| Formula | Space group | Method | Remark | Heat of formation [eV/atom] |
|---|---|---|---|---|
| AuZr<sub>4</sub> | I4/mmm, no. 139 | LDA | doubtful: it includes the strain energy of another functional's geometry | -0.24 |
| ordered Ga<sub>0.25</sub>Al<sub>0.75</sub>P<sub>0.75</sub>Sb<sub>0.25</sub> | Pmm2, no. 25 | LAK | doubtful: it includes the strain energy of another functional's geometry | -0.52 |
| PtPdNb | I4mm, no. 107 | AM05 | doubtful: it includes the strain energy of another functional's geometry | -0.55 |
| Pt2Ag2Zn | I4/mmm | LDA | - | -0.23 |
| GaZr<sub>4</sub>GeC<sub>2</sub> | P-6m2, no. 187 | PET-OMAD-S (machine-learned potential) | - | -0.86 |
| CuPt<sub>6</sub>Sb | Fm-3m, no. 225 | SG4 | - | -0.17 |
| V2GaN | P63/mmc | r2SCAN | - | -0.86 |
| Ca<sub>2</sub>N<sub>2</sub>H | C2/c, no. 15 | r²SCAN+D4 | doubtful: it includes the strain energy of another functional's geometry | -0.76 |